Q: What does r²SCAN give for Cd on Ga's site next to S on P's site in zinc-blende GaP [F-43m]?
A: The binding energy (positive if they attract) (Cd_Ga(-1) + S_P(+1) → Cd_Ga–S_P(0)) is 0.71 eV.

Task: estimate the r2SCAN+rVV10 with HSE06 band edges result for the point defect As_Se in trigonal InSe₃Si [P3̄1m] (optimal growth conditions for forming the defect).
Answer: formation energy with Fermi level at valence band top (charge +3) -0.79 eV, formation energy with Fermi level at valence band top (charge +2) -0.02 eV, formation energy with Fermi level at valence band top (charge +1) 0.40 eV, formation energy with Fermi level at valence band top (charge 0) 1.13 eV and formation energy with Fermi level at valence band top (charge -1) 1.94 eV